Pd2In3 [P-3m1], lead on the indium site (Pb_In) (6-fold site), doped with 5.56% lead by DFT (r2SCAN) → average bond length at the dopant site (6 nearest neighbors) 2.816 angstrom, relative change in volume per atom 1.001 %
δ-MoN [P63mc], Ge substituting for Mo (site 1 of 2), 1 in 16 by DFT (r2SCAN) (remark: doubtful: a reported test of magnetic order or of stability may not show what is said of it) → average bond length at the dopant site (6 nearest neighbors) 2.310 angstrom
Li4OsH6 [R-3c], iridium on the osmium site (Ir_Os), on 1 of 4 sublattice sites by DFT (r2SCAN) → average bond length at the dopant site (6 nearest neighbors) 1.690 angstrom
In2Sb2S3Te3 [R3m], Zn substituting for In (next to 6 S), 25% Zn by r²SCAN+D3(BJ) → average bond length at the dopant site (6 nearest neighbors) 2.927 angstrom, relative change in volume per atom -1.635 %